At the r2SCAN with independent particles and HSE06's gap, at long wavelengths level, K₂Cd₂Si₂O₇ (P-31m) shows a long-wave birefringence by independent particles of 0.005 and a long-wave refractive index by independent particles of 1.73.
According to r2SCAN+rVV10 with independent particles and HSE06's gap, at long wavelengths, Li4(I2)(TeO3)2 (P21/c) has a long-wave birefringence by independent particles of 0.701 and a long-wave refractive index by independent particles of 2.16.
At the r2SCAN+rVV10 with independent particles and HSE06's gap, at long wavelengths level, Mg2P2Se6 (R-3) shows a long-wave birefringence by independent particles of 0.343 and a long-wave refractive index by independent particles of 2.52.
At the r2SCAN+rVV10 with independent particles and HSE06's gap, at long wavelengths level, Cs₂InSbCl₆ (Fm-3m) shows a long-wave birefringence by independent particles of 0.000 and a long-wave refractive index by independent particles of 2.51.